DFT results

When the B_i defect in low quartz (silicon(IV) oxide) (net spin 1 μB at charge 0 and 0 μB at charge -1, in a metastable form at charge -1) is calculated with DD-r²SCAN (remark: one charge is never the lowest (negative U); a lower electronic state was found; one vibration describes it poorly; such values missed their lab check), the Huang–Rhys factor for lattice relaxation after the charge-state change -1 → 0, evaluated in charge state 0 is 100, the ħΩ (charge 0, 0/-1 configuration coordinate) is 24 meV, the Huang–Rhys factor for lattice relaxation after the charge-state change 0 → -1, evaluated in charge state -1 is 51, the ħΩ (charge -1, 0/-1 configuration coordinate) is 38 meV and the emission linewidth at 0 K for hole capture by the -1 charge state is 0.67 eV.
When Li on Zn's site next to Li on Zn's site in InGaZnO4 [P2/m] (with its cations ordered, net spin 0 μB at charge 0 and 1 μB at charge -1, in a metastable form at charge -1) is calculated with HSE06 hybrid DFT (remark: one vibration describes it poorly; from an extrapolated curve; such values missed their lab check), the Huang–Rhys factor for lattice relaxation after the charge-state change -1 → 0, evaluated in charge state 0 is 27 and the Huang–Rhys factor for lattice relaxation after the charge-state change 0 → -1, evaluated in charge state -1 is 99.
We ran r2SCAN meta-GGA on the Ta_Al defect in α-aluminum(III) oxide (net spin 3 μB at charge -1 and 2 μB at charge -2) (remark: one vibration describes it poorly; such values missed their lab check) and found that its Huang–Rhys factor for lattice relaxation after the charge-state change -2 → -1, evaluated in charge state -1 is 48, its ħΩ (charge -1, -1/-2 configuration coordinate) is 44 meV, its ħΩ (charge -2, -1/-2 configuration coordinate) is 49 meV and its emission linewidth at 0 K for hole capture by the -2 charge state is 0.59 eV.
When the F_i defect in fluorite calcium difluoride (net spin 0 μB at charge +1 and 1 μB at charge 0) is calculated with r2SCAN meta-GGA (remark: the spin is unsure; may be a broken-symmetry spin state; one vibration describes it poorly; one charge would lose its carrier to a band; such values missed their lab check), the Huang–Rhys factor for lattice relaxation after the charge-state change 0 → +1, evaluated in charge state +1 is 14, the ħΩ (charge +1, +1/0 configuration coordinate) is 22 meV, the Huang–Rhys factor for lattice relaxation after the charge-state change +1 → 0, evaluated in charge state 0 is 85 and the ħΩ (charge 0, +1/0 configuration coordinate) is 24 meV.
We ran DD-r²SCAN on O on As's site in zinc-blende AlAs [F-43m] (net spin 1 μB at charge 0 and 0 μB at charge -1) (remark: one vibration describes it poorly; such values missed their lab check) and found that its Huang–Rhys factor for lattice relaxation after the charge-state change -1 → 0, evaluated in charge state 0 is 59, its ħΩ (charge 0, 0/-1 configuration coordinate) is 16 meV, its Huang–Rhys factor for lattice relaxation after the charge-state change 0 → -1, evaluated in charge state -1 is 30, its ħΩ (charge -1, 0/-1 configuration coordinate) is 23 meV and its emission linewidth at 0 K for hole capture by the -1 charge state is 0.25 eV.
We ran HISS on the Te_O defect in bixbyite diindium trioxide [Ia-3] (net spin 0 μB at charge +6 and 1 μB at charge +5, in a metastable form at charge +6) (remark: it has rearranged away from the named sites; a lower state was found; one charge is never the lowest (negative U); an unsure charge correction; one vibration describes it poorly; from an extrapolated curve; such values missed their lab check) and found that its Huang–Rhys factor for lattice relaxation after the charge-state change +6 → +5, evaluated in charge state +5 is 85.